tetragonal (P42/nmc) ZrO2 with Sn on 6.25% of the cation sites and uncompensated vacancies on 3.12% of the O sites, stress-free, one quasi-random Zr30Sn2O62 cell by LDA (remark: not checked against measurements) => mean optical permittivity 5.77
Si-I, C–Cr complex (C(Si)–Cr(i)), in its lowest form at each charge by DD-r2SCAN => relaxation volume (charge 0) -8.0 Å³, slope of the formation energy with tensile biaxial strain in the (001) plane (charge 0, minimum over orientations) 59 meV/%, slope of the formation energy with tensile biaxial strain in the (001) plane (charge 0, maximum over orientations) 68 meV/%, slope of the formation energy with tensile strain under uniaxial stress along [110] (charge 0, minimum over orientations) -48 meV/%, slope of the formation energy with tensile strain under uniaxial stress along [110] (charge 0, maximum over orientations) 103 meV/%
gas-phase reaction GaCl2(NEt2) → GaCl2 + NEt2 by PBE0-D3(BJ) => Ga-N distance to the leaving ligand in the reactant 1.786 Å, total Wiberg-Mayer bond order to the leaving ligand 1.01, relaxed force constant of the bond that breaks 414 N/m, Bader charge on the leaving ligand in the reactant -0.45 e, electronic dissociation energy to unrelaxed fragments 322 kJ/mol
amorphous Al2O3 with 7.2 OH per nm², (dimethylamino)trimethylsilane adsorbed, 1.11 nm² cell by transition-state theory on HSE06-D3(BJ)//r2SCAN+rVV10 (remark: not checked against measurements; one patch of a glass that a learned potential made; the slab has a lower form) => Arrhenius activation energy of molecular desorption (250 °C) 1.00 eV, log10 of the rate constant of molecular desorption in s⁻¹ (150 °C) 8.2, log10 of the rate constant of molecular desorption in s⁻¹ (250 °C) 10.5, log10 of the rate constant of molecular desorption in s⁻¹ (350 °C) 12.0, log10 of the rate constant of molecular desorption in s⁻¹ (450 °C) 13.1
the reaction CH3CH* → CH3C* + H* on Rh(211) by RPBE//rev-vdW-DF2 => activation barrier from the adsorbed reactant 0.30 eV
amorphous indium gallium zinc oxide with an atomic ratio of In:Ga:Zn = 2:1:1, Zn atom (bonded to 5 O at 1.89 to 2.49 Å), defect-free, quenched sample 3 by r²SCAN (remark: such values missed their lab check; a learned potential made the glass) => quadrupole coupling C_Q of ⁶⁷Zn -23.7 MHz, field-gradient asymmetry η 0.47
Mo [#229], freestanding 2.11-nm-diameter nanowire oriented along the [111] direction, 61 atoms per repeat, 300 K, current along the wire by r²SCAN (remark: not checked against measurements; the k-mesh may miscount a channel) => ballistic conductance (Fermi level shifted by -0.2 eV) 50.8 G₀, ballistic conductance (Fermi level shifted by -0.1 eV) 48.3 G₀, ballistic conductance (Fermi level shifted by +0.1 eV) 59.8 G₀, ballistic conductance (Fermi level shifted by +0.2 eV) 66.2 G₀
gaseous GeEtCl, name: chloro(ethyl)germanium by ωB97M-V without VV10//ωB97X-D3(BJ) => dipole moment 2.44 D
beta-Si3N4, H interstitial defect, charge 0, spin 1/2, about C3h symmetry, nucleus: Si with 4 N at 1.73 to 1.74 Å, 3.06 Å from the atom with the most spin, mean of 6 alike by HSE06 (remark: this charge is never the stable one; the isotropic part lacks core polarization) => principal ²⁹Si hyperfine value (smallest in size) 0.32 MHz, principal ²⁹Si hyperfine value (middle in size) 0.43 MHz, principal ²⁹Si hyperfine value (largest in size) -1.44 MHz
iPr-amd adsorbed on Si-terminated NiSi2(111), iPr-amd: N,N'-diisopropylacetamidinate by rev-vdW-DF2 => shortest bond from adsorbate N to surface Si 1.87 Å, longest C-C bond length within the adsorbate 1.53 Å, longest C-N bond length within the adsorbate 1.51 Å
aqueous half-reaction [MoOCl(OH)2(H2O)2] + H⁺ + e⁻ ⇌ [MoCl(OH)3(H2O)2] by ωB97M-V/SMD//B3LYP-D4 with 12 explicit outer waters (remark: the method's mean absolute error on like measurements is 0.19 V) => standard reduction potential vs SHE -0.05 V
As-doped oxide etching by HF(aq) (cluster Si(OH)3-OAs(OH)2, Si-O bond broken), 3 further explicit waters, etchant at 1 mol/L, associative path by LC-ωPBE-D3(BJ)/SMD//B3LYP-D4 (remark: this method missed its lab check; the change with temperature is unreliable) => log10 of the Eyring rate per bond in s⁻¹ (80 °C, 1 mol/L of etchant) 3.9
LaNiPO [#129], r2SCAN structure by HSE06 + Boltzmann transport with a constant relaxation time (remark: the same calculation in r2SCAN missed its lab check on Hall coefficients for a constant mean free path; a component's sign depends on the scattering that is assumed; so anisotropic that a polycrystal's value can lie far from the mean; numerically unsure, as it hardly conducts in one direction) => ordinary weak-field Hall coefficient at 295 K (negative if electron-like) (field along a) -2.71 ×10⁻¹⁰ m³/C, ordinary weak-field Hall coefficient at 295 K (negative if electron-like) (field along c) -1.01 ×10⁻¹⁰ m³/C, ordinary weak-field Hall coefficient at 295 K (negative if electron-like) (averaged over directions) -2.14 ×10⁻¹⁰ m³/C
MoH2(cyclo[CCHCHCHCH])Cp adsorbed on Mo/N-terminated β-Mo2N(001) by rev-vdW-DF2 => net Bader charge on the adsorbate -1.19 e, work function change on adsorption (one adsorbate per 1.62 nm²) -0.38 eV, highest harmonic wavenumber of the adsorbate 3162 cm-1
Ir(111)-(2×2)-O (θ = 1/4, fcc sites), C atom (bonded to F, and to O and Ir of the surface) of intact adsorbed CF, coverage 0.98 per nm² by RPBE ΔSCF on r2SCAN+rVV10 geometries (remark: its lab check passed, but had no case like this; at best metastable, as a reacted form is lower; a bond of the surface opens) => core-level C 1s binding energy (from the Fermi level, calibrated to one measured line) 287.05 eV
acidic In–O hydrolysis (cluster: In(OH)F(H2O)-OIn(OH)2(H2O), model for: In2O3, etchant: aq. H3O⁺), 3 further explicit waters, etchant at 1 mol/L, hydrolysis by PBE0-D3(BJ)/SMD//B3LYP-D4 (remark: this method missed its lab check; the metal has fewer neighbors than in many solids, so may react far more easily than its film; the metal may hold too few waters; ωB97M-V's barriers on metals are below measured ones; forms with a further bridge, which can be much lower, were left out) => Gibbs energy barrier at 25 °C (largest rise from the reactants or any minimum reached first) 48.1 kJ/mol, log10 of the Eyring rate per bond in s⁻¹ (25 °C, 1 mol/L of etchant) 4.4
Ta-doped 2H-WSe2 (P63/mmc, 12.5% of W sites substituted, 2.0×10²¹ cm⁻³), bulk layered crystal, periodic array of neutral dopants, at the undoped r2SCAN+rVV10 lattice, no spin-orbit coupling by LAK on r2SCAN+rVV10 geometries (remark: not checked against measurements) => Fermi level below the valence band edge (undoped host with as many holes in rigid bands) 0.466 eV, density of states at the Fermi level (undoped host with as many holes in rigid bands) 1.1e+22 per eV per cm³
an isolated pair of neutral Ca and Cu atoms, lowest electronic state found, relative to the separate atoms by scalar-relativistic Hartree-Fock (remark: not checked against measurements) => interaction energy (1.1 Å apart) 50.18 eV, interaction energy (1.2 Å apart) 33.34 eV, interaction energy (1.3 Å apart) 22.45 eV, interaction energy (1.4 Å apart) 15.49 eV, interaction energy (1.5 Å apart) 10.98 eV, interaction energy (1.6 Å apart) 7.952 eV
amorphous InGaZnO4 generated with a cooling rate of 270 K/ps, Ga atom (bonded to 4 O; 3.01 Å from the defect) at an O vacancy holding one H (charge +1; as H on metal; the missing O was bonded to 2 In and 1 Ga; nearest metals Ga at 1.9 Å, In at 2.1 Å, In at 2.5 Å, Ga at 3.5 Å and In at 3.5 Å) by HSE06 on r2SCAN geometries (remark: such values missed their lab check; a learned potential made the glass) => quadrupole coupling C_Q of ⁷¹Ga 20.4 MHz
gas-phase dissociation BCl3(py)⁺ → BCl3 + pyridine⁺, py: pyridine by ωB97M-V//ωB97X-D3(BJ) (remark: not checked against measurements) => dissociation energy at 0 K 0.82 eV
regular Si-O bond near the interface of SiO2 on the polar faces of 4H-SiC, 0.1 Å into the amorphous SiO2 from interface 1, the Si face, (0001), of 4H-SiC against SiO2, total charge 0, reaction: Si-O + H2 → Si-H + H-O by HSE06 (remark: one path at one site in one model; the reactants have a lower arrangement; not checked against measurements) => forward barrier 1.25 eV, reaction energy (final less initial state) 0.47 eV
dimerized (100) surface of Si0.5Ge0.5 with (2×1) periodicity and one hydrogen atom adsorbed on each dimer atom, O atom (in C4H12HfO4; bonded to C and Hf; O-C 1.40 Å, O-Hf 1.95 Å) of reacted Hf(OMe)4 (inserted into a surface Ge-Si bond), coverage 0.82 per nm² by HSE06 ΔSCF on r2SCAN+rVV10 geometries (remark: not checked against measurements; one random arrangement of the alloy; other products may be lower) => core-level O 1s binding-energy shift (relative to O bonded to C and Hf in gaseous Hf(OMe)4) -0.99 eV
amorphous SiO2 with 4.1 OH per nm², carrying the product of O-H* + Ru(dmpd)2 → O-Ru(dmpd)* + Hdmpd, reaction Ru(dmpd)* + H2 → RuH(dmpd)* + H* (with that H on an atom that held the fragment), 1.45 nm² cell, gas at 10 Pa by transition-state theory on optB88-vdW//r2SCAN+rVV10 (remark: not checked against measurements; one patch of a glass that a learned potential made; the precursor's own reaction is doubtful; the slab has a lower form) => log10 of the rate constant of the reaction from the adsorbed state in s⁻¹ (250 °C) 4.3
GaCl2 + Br⁻ channel of DEA to gaseous GaCl2Br by r2SCAN-D4//ωB97X-D3(BJ) (remark: not checked against measurements) => thermochemical threshold energy at 0 K 0.21 eV
the gas-phase ion-pair formation e⁻ + ZnMe(GeH3) → Zn(GeH3)⁺ + CH3⁻ + e⁻ by B2GP-PLYP-D3(BJ)//ωB97X-D3(BJ) (remark: not checked against measurements) => thermochemical threshold energy at 0 K 9.76 eV
surface dissociation step AlCl2I* + * → AlClI* + Cl* on Al/Ir-terminated IrAl(110) by r2SCAN+rVV10//rev-vdW-DF2 (remark: the same calculation in rev-vdW-DF2 missed its lab check; the saddle has no imaginary mode on a rigid slab; the saddle is mainly another motion than the bond's breaking) => activation barrier from the adsorbed reactant 0.42 eV, energy of the transition state relative to the gas-phase reactant -2.61 eV
formation of surface-bound AlI2 and acac fragments from Al(acac)I2 adsorbed on the Al/Sc-terminated (111) facet of Al3Sc, acac: acetylacetonate by harmonic transition-state theory on RPBE//rev-vdW-DF2 => log10 of the forward rate constant in s⁻¹ (200 °C) 8.5, log10 of the forward rate constant in s⁻¹ (300 °C) 9.4, log10 of the forward rate constant in s⁻¹ (400 °C) 10.1, log10 of the backward rate constant in s⁻¹ (300 °C, per site at unit coverages) 7.9, log10 of the reaction probability per collision from the gas (300 °C) -9.7
reaction B(SiH3)3(g) + e⁻ → B(SiH3)2⁺(g) + SiH3(g) + 2e⁻ by PBE0-D3(BJ)//ωB97X-D3(BJ) (remark: not checked against measurements) => thermochemical threshold energy at 0 K 10.77 eV
clean anatase TiO2(101), etch step *TiF + HF(g) → *TiF-F + H (on 1 O) (HF splitting its H-F bond; once the site has reacted with 1 HF), 1.16 nm² cell by r2SCAN+rVV10 (remark: not checked against measurements; other bonds change too) => energy of the same dissociation (from the separated reactants to its lowest product found, which may be bonded otherwise than in the equation) -0.11 eV
isolated K⁰–Sc⁰ atom pair, lowest electronic state found, the interaction energy over the bare nuclei's repulsion by scalar-relativistic r2SCAN (remark: not checked against measurements) => screening function (0.2 Å apart) 0.270, screening function (0.25 Å apart) 0.217, screening function (0.3 Å apart) 0.172, screening function (0.35 Å apart) 0.137, screening function (0.4 Å apart) 0.112, screening function (0.45 Å apart) 0.0916
gas-phase dissociation InMe2(vinyl)⁺ → InMe(vinyl) + CH3⁺ by ωB97M-V//ωB97X-D3(BJ) (remark: not checked against measurements) => dissociation energy at 0 K 4.34 eV
NiAl(110) slab with Al/Ni termination carrying adsorbed Al(N(CH3)2)Cl2 by rev-vdW-DF2 (remark: this method missed its lab check) => adsorption energy (negative if bound) -2.18 eV, formation energy (against Al(s), CH4(g), NH3(g), HCl(g) and H2(g)) -2.72 eV